DFT results

According to DFT-PBE, a (11-20) film of AuAg (about 7 Å thick, with Zn for the outermost Ag) has an E_vac − EF of 4.39 eV. At the PBE+D3(BJ) level, the point defect Ge_Ga (next to 1 Ga and 3 Te) in ordered GaTe0.5Se0.5 [#186] (1 out of 16) shows a calculated energy of the lowest unoccupied state relative to the highest occupied state of 0.000 eV.